DFT results

formula & symmetry & method & calculated band gap [eV] \\
\hline
SrAuSi & P$\bar{6}$m2, hexagonal & DFT-PBEsol & 0.00 \\